Simulation summary

monoclinic Ga2O3, nearest-neighbor Ca_Ga–Li_Ga pair, charge 0, spin 1/2, on the Ga site with 4 O at a mean 1.84 Å and the Ga site with 6 O at a mean 2.00 Å, about C1 symmetry, nucleus: Ga with 4 O at 1.79 to 2.00 Å, 2.77 Å from the atom with the most spin by PBEsol on HSE06 geometries => e²qQ/h for ⁶⁹Ga 55.1 MHz, Voronoi spin population of the atom -0.001 electrons
decomposition of surface-bound CH3CH2OH to surface-bound CH2CH2OH and H on Mo(110) with 4.5 coadsorbed N(CH3)2 per nm², slab cell with a surface area of 1.12 nm² by harmonic transition-state theory on optB88-vdW//rev-vdW-DF2 (remark: the same calculation in rev-vdW-DF2 missed its lab check on clean surfaces' barriers; the layer rearranges into a higher form than its reference, and a lower one may exist) => 200 °C forward rate constant, log10(k/s⁻¹) 2.9, 300 °C forward rate constant, log10(k/s⁻¹) 4.6, 400 °C forward rate constant, log10(k/s⁻¹) 5.8, log10 of the reverse reaction rate per site in s⁻¹ at unit coverages and 300 °C 4.7, log₁₀ of the reaction probability per gas-surface collision at 300 °C, without blocking by the layer -7.5
non-crystalline Ga-Zn oxide of metal composition Ga:Zn = 1:5, O atom (bonded to 1 Ga and 3 Zn; 3.73 Å from the defect) at an O vacancy with one H 2.6 Å away (charge -1; as H on metal; the missing O was bonded to 1 Ga and 2 Zn; the metals nearest to the vacant site are Zn at 1.4 Å, Zn at 1.5 Å, Zn at 1.8 Å, Ga at 2.5 Å and Zn at 2.9 Å) by LAK on r2SCAN geometries (remark: such values missed their lab check; a learned potential made the glass; it may ionize in a larger cell; metals trap two of the electrons, and in HSE06 such forms are almost never as stable as charge +1) => nuclear quadrupole coupling constant C_Q of ¹⁷O 2.80 MHz
α-quartz SiO2 (P3221), C on Si's site next to S on O's site, charge +1, spin 1/2, about C1 symmetry, nucleus: O with 2 Si at 1.61 to 1.62 Å, 2.96 Å from the atom with the most spin by r2SCAN on HSE06 geometries => ¹⁷O CQ -4.84 MHz, Voronoi spin population of the atom 0.025 electrons
F-43m BAs host with tin incorporated at 1.56% of the boron lattice positions (5.7×10²⁰ cm⁻³), neutral dopants arranged periodically, fixed undoped r2SCAN cell, without spin-orbit interaction by LAK on r2SCAN geometries (remark: not checked against measurements) => VBM shift upon doping, with host-core alignment 0.002 eV, spectral weight PKm(k) of the valence band edge state 98 %, Sn contribution to the valence band maximum 1.7 %, conduction-band shift ΔEc relative to the undoped crystal, aligned at the host cores -0.064 eV, spectral weight retained by the conduction band edge 98 %, percentage contribution of tin to the conduction band minimum (CBM) 3.1 %
2H-WS2, N_S defect, 2H polytype, at the measured lattice, charge -1, C3v symmetry, local vibrational mode: the highest of 3 by r2SCAN => mode kinetic energy fraction on the defect N 0.90, inclination to the c axis of the motion of the nitrogen atom in the defect 2 °
amorphous In-Ga-Zn oxide (In:Ga:Zn = 2:3:1), O atom (bonded to 2 In, 1 Ga and 1 Zn; 2.76 Å from the defect) at an O vacancy with one H 6.0 Å away (charge -1; as H on metal; the missing O was bonded to 1 In and 2 Ga; the metals nearest to the vacant site are In at 2.0 Å, Zn at 2.3 Å, Ga at 2.5 Å, Ga at 3.0 Å and In at 3.1 Å) by r2SCAN (remark: not checked against measurements; a learned potential made the glass; it may ionize in a larger cell; metals trap two of the electrons, and in HSE06 such forms are almost never as stable as charge +1; without the cell's charged background, about 0.2 eV higher per unit of positive charge; with the core hole its sign may differ) => initial-state ΔBE(O 1s) vs. the O mean in the defect-free film 0.26 eV, initial-state contribution to the O 1s binding energy shift, referenced to the same atom with no defect present 0.03 eV
uncovered (-111) face of HfO2 in the monoclinic phase, one impact of a neutral 25 eV Ar atom, polar angle 30° from the surface normal, flight line 0.55 Å from Hf 1.2 Å down from the top and 1.68 Å from O 0.6 Å down from the top, slab temperature 0 K by r2SCAN molecular dynamics (remark: not checked against measurements; one trajectory, not a mean) => final translational energy E_f of scattered Ar 12.18 eV, retained energy fraction of reflected Ar 48.7 %, exit angle of the scattered Ar from the surface normal 24 °, angle between the incoming and outgoing velocity vectors of the reflected argon 135 °
free-standing Hf0.5Zr0.5O2 slab (parent phase: polar orthorhombic Pca21, orientation: (001), cation layers: 6), polar axis c, Hf and Zr in alternate planes, 1×2 cell, with 2 × (OH⁻ added on the positive face and H⁺ added on the negative face), doped with 1 N for O and 1 F for O per 53 Å² cell, dopants in the outermost cation layer at the polarization's positive face by r2SCAN on r2SCAN+rVV10 geometries (remark: not checked against measurements; includes a lasting rearrangement of the host) => N solution energy with HF and NH3 as sources and H2O as sink 0.154 eV per N
bare (111)-oriented Ir, band of the Ir-F stretch of F bonded to Ir (one mode per cell) at the reacting site after the step MoF6 → MoF5* + F*, 1.0 nm² per periodic cell by PBEsol (remark: such values missed their lab check in r2SCAN+rVV10; the product may have lower forms) => ω_harm 552 1/cm
bare θ-TaN(0001), ending in Ta, ordered monolayer of the amine C8H19N (R-NH2 → RNH2*, R = octyl), 3.84 molecules per nm², 2 per cell by optB88-vdW on rev-vdW-DF2 geometries (remark: not checked against measurements; noisy by about 0.05 eV) => work function of the unfunctionalized surface 5.26 eV
CH3C(CH2)NCCHN adsorbed on the Co/Si-terminated CoSi2(110) surface by optB88-vdW//rev-vdW-DF2 (remark: the same calculation in rev-vdW-DF2 missed its lab check) => energy of formation from CH4(g), NH3(g) and H2(g) 5.42 eV